First-principles data

Crystal  Case  Theory  Remark  Harmonic wavenumber [cm-1]
hydroxylated α-cristobalite SiO₂(101) (single silanols, 4.9 OH/nm²)  band of the O-H stretch of weakly hydrogen-bonded OH bonded to Si (one mode per cell) at the reacting site after the step O-H* + Mo(NMe2)4 → O-Mo(NMe2)3* + HNMe2, supercell cross-section 1.6 nm²  rev-vdW-DF2  such values missed their lab check in r2SCAN+rVV10; the product may have lower forms  3572